[DFT-PBEsol] MoNbTi (P3m1), (11-20) slab: work function φ = 4.5 eV